Task: estimate the DFT-PBEsol result for Ag5Cl3IBr (Imm2).
Answer: calculated density 6.419 g/cm^3, mean distance to the closest neighbouring atom 2.738 Å, cell length a 3.995 Å, cell parameter along the b axis 5.637 Å, unit-cell edge length c 19.59 Å and average bond length from I to its 6 closest atoms 2.904 Å

Q: What does DFT (LDA) give for RuPtNi4Si6 (ruthenium platinum nickel silicide) (I-42m)?
A: The calculated density is 7.372 g/cm^3, the mean distance to the closest neighbouring atom is 2.306 Å, the cell length a is 5.298 Å, the unit-cell edge length c is 11.23 Å, the average bond length from Pt to its 10 closest atoms is 2.603 Å and the average bond length from Ru to its 10 closest atoms is 2.589 Å.

Task: estimate the DFT-PBEsol result for HfNbTiGeO8 (P222).
Answer: calculated density 7.174 g/cm^3, mean distance to the closest neighbouring atom 1.901 Å, cell length a 4.848 Å, cell parameter along the b axis 4.921 Å, unit-cell edge length c 5.044 Å and average bond length from Ti to its 4 closest atoms 1.951 Å

Task: estimate the DFT-PBEsol result for SnGe3F8 (C2).
Answer: calculated density 4.186 g/cm^3, mean distance to the closest neighbouring atom 1.936 Å, cell length a 7.058 Å, cell parameter along the b axis 6.950 Å, unit-cell edge length c 7.909 Å and lattice parameter β (conventional cell) 92.48 °

Q: What does DFT-r2SCAN give for Hf2Zr4CN5 (C2/m)?
A: The calculated density is 9.240 g/cm^3, the mean distance to the closest neighbouring atom is 2.272 Å, the cell length a is 14.13 Å, the cell parameter along the b axis is 3.243 Å, the unit-cell edge length c is 6.479 Å and the lattice parameter β (conventional cell) is 103.3 °.

Q: What does DFT-PBE give for Y3ScAl2N6 (C2)?
A: The calculated density is 5.044 g/cm^3, the mean distance to the closest neighbouring atom is 2.172 Å, the cell length a is 5.747 Å, the cell parameter along the b axis is 9.661 Å, the unit-cell edge length c is 5.736 Å and the lattice parameter β (conventional cell) is 111.6 °.

Q: What does DFT-PBE give for CeZr3O8 (Pm-3m)?
A: The calculated density is 6.379 g/cm^3, the mean distance to the closest neighbouring atom is 2.242 Å, the cell length a is 5.205 Å, the average bond length from Ce to its 8 closest atoms is 2.313 Å and the average bond length from Zr to its 8 closest atoms is 2.235 Å.

Task: estimate the DFT-PBEsol result for K2PdBr3Cl (Amm2).
Answer: calculated density 3.427 g/cm^3, mean distance to the closest neighbouring atom 2.619 Å, cell length a 4.242 Å, cell parameter along the b axis 10.01 Å, unit-cell edge length c 10.49 Å and average distance from Cl to the nearest atom 2.311 Å

Task: estimate the DFT-PBE result for Ge3Sn2SiN8 (C2).
Answer: calculated density 5.673 g/cm^3, mean distance to the closest neighbouring atom 1.852 Å, cell length a 9.989 Å, cell parameter along the b axis 6.955 Å, unit-cell edge length c 7.056 Å and lattice parameter β (conventional cell) 134.7 °

Q: What does DFT-PBE give for In2GaAlP4 (Amm2)?
A: The calculated density is 3.977 g/cm^3, the mean distance to the closest neighbouring atom is 2.445 Å, the cell length a is 4.043 Å, the cell parameter along the b axis is 8.085 Å, the unit-cell edge length c is 11.50 Å and the average bond length from Ga to its 4 closest atoms is 2.414 Å.

Task: estimate the DFT-PBEsol result for L12 Ag3Au (Pm-3m).
Answer: calculated density 12.97 g/cm^3, mean distance to the closest neighbouring atom 2.867 Å, cell length a 4.055 Å, average bond length from Ag to its 12 closest atoms 2.867 Å and average bond length from Au to its 12 closest atoms 2.867 Å

Q: What does DFT (LDA) give for Nb2VB3 (niobium vanadium boride) (I4/mmm)?
A: The calculated density is 6.740 g/cm^3, the mean distance to the closest neighbouring atom is 2.179 Å, the cell length a is 3.155 Å, the unit-cell edge length c is 13.33 Å, the average bond length from V to its 6 closest atoms is 2.206 Å and the average bond length from Nb to its 6 closest atoms is 2.239 Å.